NiFe in P4/nmm, (100) surface, 3.7 Å slab | CHGNet 0.3.0 (machine-learned potential) | surface energy 1.96 J/m2
LaIrGeN in P4/nmm, (100) surface, 6.0 Å slab | SevenNet-l3i5 (machine-learned potential) | surface energy 1.17 J/m2
Pb3Sn2Se2Te3 in R3m, (11-20) surface, 8.8 Å slab | HSE06 | surface energy 0.21 J/m2
Ag2Cu7 in C2/m, (100) surface, 15.6 Å film | r²SCAN | surface energy 1.43 J/m2
BeCdHgTe3 in Cm, (010) surface, 4.3 Å slab | PBEsol | surface energy 0.22 J/m2
SrMg2O3 in Immm, (100) surface, 10.0 Å film | HSE06 | surface energy 1.38 J/m2
Zr2TiC2 in C2/m, (010) surface, 4.7 Å slab | HSE06 (remark: doubtful: it includes the strain energy of another functional's geometry) | surface energy 1.79 J/m2
Ag2GaBO4 in I-4, (100) surface, 12.1 Å slab | HSE06 | surface energy 1.10 J/m2
Ru4PdSi5 in P4/mmm, (110) surface, 6.2 Å slab | HSE06 (remark: doubtful: it includes the strain energy of another functional's geometry) | surface energy 1.59 J/m2
Cd3Zn2Se2Te3 in Imm2, (100) surface, 4.3 Å film | r²SCAN+rVV10 | surface energy 0.35 J/m2
NaIrS2 in P-3m1, (11-20) surface, 7.3 Å slab | r²SCAN | surface energy 1.21 J/m2
Nb3WC4 in R-3m, (11-20) surface, 7.8 Å slab | r²SCAN | surface energy 3.02 J/m2
Al2Te3 (aluminium telluride) in Cc, (010) surface, 19.0 Å slab | r²SCAN | surface energy 0.33 J/m2
ScTiSi in P4/nmm, (001) surface, 7.2 Å slab | optPBE-vdW | surface energy 1.12 J/m2
Nb6Ru7 in R-3m, (10-11) surface, 8.7 Å slab | r²SCAN+SOC (remark: doubtful: it includes the strain energy of another functional's geometry) | surface energy 2.58 J/m2
Au4Sn2Bi3 in C2/m, (010) surface, 6.3 Å slab | HSE06 (remark: doubtful: it includes the strain energy of another functional's geometry) | surface energy 0.48 J/m2
PdNi3 in R-3m, (10-10) surface, 4.4 Å slab | r²SCAN | surface energy 2.01 J/m2
Ta2RuNiSn2 in I-42d, (110) surface, 6.4 Å slab | PBEsol | surface energy 2.23 J/m2
TiTa2W2Mo4 in C2/m, (001) surface, 13.4 Å slab | HSE06 (remark: doubtful: it includes the strain energy of another functional's geometry) | surface energy 3.04 J/m2
ordered TlBr0.8I0.2 in C2/m, (100) surface, 13.5 Å slab | PET-OMat-S (machine-learned potential) | surface energy 0.14 J/m2
Sn2Si5C in Cm, (010) surface, 3.9 Å film | PBEsol | surface energy 0.90 J/m2
Tl2GeF6 (thallium hexafluorogermanate) in Fm-3m, (110) surface, 12.0 Å slab | HSE06 (remark: doubtful: it includes the strain energy of another functional's geometry) | surface energy 0.08 J/m2
ordered In0.5Ga0.5S0.5Se0.5 in Pmn2_1, (100) surface, 9.7 Å slab | PBEsol | surface energy 0.56 J/m2
Hf2CrN3 in Immm, (010) surface, 8.9 Å slab | MACE-MPA-0 (machine-learned potential) | surface energy 1.14 J/m2
Sc4InGeC2 in P-6m2, (11-20) surface, 8.2 Å slab | r²SCAN | surface energy 1.52 J/m2
BaGa2Si2 in Cmcm, (100) surface, 4.3 Å slab | HSE06 (remark: doubtful: it includes the strain energy of another functional's geometry) | surface energy 0.78 J/m2
CaZrIr2 in P4/mmm, (110) surface, 6.8 Å slab | r²SCAN+SOC | surface energy 1.68 J/m2
ordered Mg0.75Zn0.25O in Cm, (010) surface, 6.6 Å slab | MACE-MPA-0 (machine-learned potential) | surface energy 1.25 J/m2
SnSeTe in C2/m, (100) surface, 5.8 Å slab | PBEsol | surface energy 0.10 J/m2
MgTi2Mo in P4/mmm, (110) surface, 9.1 Å slab | PBEsol | surface energy 1.90 J/m2
HfO2 (hafnium dioxide) in Pmn2_1, (100) surface, 3.4 Å slab | PET-OMAD-S+D3(BJ) (machine-learned potential) | surface energy 1.65 J/m2
Zr2Ta3Ge4 in P21/c, (010) surface, 10.4 Å film | HSE06 (remark: doubtful: it includes the strain energy of another functional's geometry) | surface energy 2.29 J/m2